* Ca3LaGa4 [#123]: DFT (r2SCAN) unscreened plasma frequency 4.94 eV, RMS Fermi velocity 6.67 ×10⁵ m/s, resistivity–mean free path product (ρλ) 14.3 ×10⁻¹⁶ Ω m², smallest principal plasma frequency 4.84 eV, Drude plasma energy (maximum over directions) 4.99 eV, figure of merit ρλ along the optimal transport axis 13.9 ×10⁻¹⁶ Ω m²
* MnNi4Zn7 [#2]: DFT (r2SCAN) DOS at E_F 0.46 per eV per atom